Simulation summary

At the optB86b-vdW level, HfIr2Zn (Fm-3m) (remark: doubtful: it includes the strain energy of another functional's geometry) shows a formation energy of -0.74 eV per atom.
At the r2SCAN level, monoclinic V2Pd5 (C2/c) shows a formation energy of -0.23 eV per atom.
According to HSE06, V7Ge (I4/mmm) (remark: doubtful: it includes the strain energy of another functional's geometry) has a formation energy of -0.20 eV per atom.
At the r2SCAN level, monoclinic YScGe4 (P2/c) shows a formation energy of -0.45 eV per atom.
At the r2SCAN level, orthorhombic Ba3Ag5 (Cmcm) (remark: doubtful: it includes the strain energy of another functional's geometry) shows a formation energy of -0.27 eV per atom.
At the HSE06 level, rhombohedral RhCo2NiAl4 (R-3m) (remark: doubtful: it includes the strain energy of another functional's geometry) shows a formation energy of -0.82 eV per atom.
At the N12 level, MgCo4Sn6 (I-42m) (remark: doubtful: it includes the strain energy of another functional's geometry) shows a formation energy of -0.32 eV per atom.
At the r2SCAN level, Pt2CuZn (R-3m) shows a formation energy of -0.32 eV per atom.
At the HSE06 level, Ti3TaCo4Si4 (Pmm2) shows a formation energy of -0.25 eV per atom.
According to r2SCAN-L, Ba2BiI (R-3m) (remark: doubtful: it includes the strain energy of another functional's geometry) has a formation energy of -1.56 eV per atom.
At the HSE06 level, BaZnO2 (Cmcm) shows a formation energy of -2.09 eV per atom.
At the mBEEF level, rhombohedral RhSb3S8 (R-3m) (remark: doubtful: it includes the strain energy of another functional's geometry) shows a formation energy of -0.22 eV per atom.
At the HSE06 level, monoclinic Ti3NiAg2Al15 (Cm) shows a formation energy of -0.13 eV per atom.
At the r2SCAN+SOC level, Ta2Re2W3 (Cm) (remark: doubtful: it includes the strain energy of another functional's geometry) shows a formation energy of -0.15 eV per atom.
At the PBEsol level, tetragonal Ta4MoW3N4 (I4mm) shows a formation energy of -0.87 eV per atom.
At the r2SCAN level, Ta5VRhNi (Pmm2) shows a formation energy of -0.20 eV per atom.
According to r2SCAN+SOC, orthorhombic Ta3Mo2Rh (Cmmm) (remark: doubtful: it includes the strain energy of another functional's geometry) has a formation energy of -0.35 eV per atom.
According to PBEsol, MgTl2ZnF6 (P4/mmm) has a formation energy of -2.44 eV per atom.
At the GAM level, Au2AgZn4 (R-3m) shows a formation energy of -0.02 eV per atom.
According to AM05, orthorhombic CaMgC3 (Pmn21) has a formation energy of 0.08 eV per atom.
At the PBEsol level, monoclinic InGaAlN3 (Cc) shows a formation energy of -0.68 eV per atom.
According to MACE-MPA-0 (machine-learned potential), Ba2BiSbO6 (C2/m) has a formation energy of -2.20 eV per atom.
According to PET-OMAD-S (machine-learned potential), CaCu2Si (R-3m) has a formation energy of -0.34 eV per atom.
According to AM05, Zr5SeS3 (Cm) (remark: doubtful: it includes the strain energy of another functional's geometry) has a formation energy of -1.39 eV per atom.
At the PBEsol level, NiIrCu12 (P-1) shows a formation energy of 0.03 eV per atom.
At the r2SCAN+D3(BJ) level, monoclinic Pd2GeO6 (C2/m) shows a formation energy of -0.86 eV per atom.
According to optB88-vdW, Ca3ScNBiSb (C2/c) (remark: doubtful: it includes the strain energy of another functional's geometry) has a formation energy of -1.37 eV per atom.
At the PBEsol level, monoclinic K2FeNiCl6 (C2) shows a formation energy of -1.19 eV per atom.
According to PET-OMat-S (machine-learned potential), Ni5GeAs2 (Immm) has a formation energy of -0.25 eV per atom.
According to HSE06, NiAgCu2 (I4/mmm) (remark: doubtful: it includes the strain energy of another functional's geometry) has a formation energy of 0.17 eV per atom.
At the rev-vdW-DF2 level, monoclinic BiSb5Se9 (Cm) shows a formation energy of -0.29 eV per atom.
According to r2SCAN+D3(BJ), monoclinic Al2TeSeS3 (Cm) has a formation energy of -0.71 eV per atom.